Within PBEsol ΔSCF on r2SCAN+rVV10 geometries, a surface O atom (bonded to Mo of the adsorbate; accepting an H bond from O; 0.7 Å above the adsorbate-free surface's top heavy atom) beside the adsorbed product of the step O-H* + MoOCl4 → O-MoOCl3* + HCl on hydroxylated (-111) surface of monoclinic HfO2 with 2.3 terminal and 2.3 bridging OH groups per nm² (coverage 0.76 per nm²) (remark: its lab check passed, but had no case like this; the product may have lower forms) is found to have a binding energy E_b of the oxygen 1s level with respect to the vacuum level of the surface without adsorbates (calibrated to one measured line) of 536.05 eV and a ΔE_B(O 1s) relative to the substrate line of 0.70 eV.

Within r2SCAN, an O atom (bonded to 1 In, 1 Ga and 1 Zn; 2.27 Å from the defect) at interstitial H (charge +1; as a hydroxyl; nearest metals Zn at 2.2 Å, Ga at 2.3 Å, In at 2.4 Å, In at 2.6 Å and Zn at 2.7 Å) in amorphous InGaZnO4 (remark: not checked against measurements; a learned potential made the glass; without the cell's charged background, about 0.2 eV higher per unit of positive charge; with the core hole its sign may differ) is found to have an initial-state chemical shift of the O 1s binding energy from its mean in the defect-free film of -0.10 eV and an O 1s BE shift (initial state only, same atom, defective minus pristine) of 0.12 eV.

Within scalar-relativistic r2SCAN, an isolated pair of neutral Zn and Ru atoms (lowest electronic state found, positive if the Ru end is positive) is found to have a dipole moment at R = 0.3 Å of -1.72 D, a dipole moment at R = 0.35 Å of -0.92 D, a dipole moment at R = 0.4 Å of 0.66 D, a dipole moment at R = 0.45 Å of 0.58 D, a dipole moment at R = 0.5 Å of 7.46 D and a dipole moment at R = 0.6 Å of 4.39 D.

substitutional Mg on the Al site with a paired N vacancy at the 180° domain boundary on the (10-10) plane in wurtzite AlN (the zigzag inversion boundary IDB*, charge +2, defect at (0.333, 0.667, 0) and (0.333, 0.667, -0.5) of the non-polar parent's cell, one defect per 93 Å² of wall, wall moving held flat) was studied in r2SCAN+rVV10 (remark: not checked against measurements), where its domain-wall motion barrier without the defect, for the same wall area equals 3.109 eV.